Simulation summary

a shorted capacitor of wurtzite Al0.67Sc0.33N (0001) between Al(111) electrodes, 8 cation planes thick, ordered alloy with zigzag chains of the rarer cation, fcc Al strained to fit the film, abrupt single-domain model, polarized from bottom to top, with one N vacancy in the layer of cation plane 4 from the bottom, one per 55 Å², neutral cell; r2SCAN+rVV10 (remark: not checked against measurements; an electrode reconstructed); shortest vacancy–Sc distance after geometry optimization 2.09 Å; shortest vacancy–N distance after geometry optimization 2.92 Å; shortest vacancy–Al distance after geometry optimization 1.89 Å